Computed values

hybrid DFT (HSE06) predicts that Sn on P's site in zinc-blende BP in F-43m has a minimum Sn–B interatomic distance in charge state 0 of 2.14 Å, a magnitude of the Sn displacement from its lattice site for defect charge 0 of 0.04 Å, a minimum Sn–B interatomic distance in charge state -1 of 2.15 Å and a magnitude of the Sn displacement from its lattice site for defect charge -1 of 0.00 Å.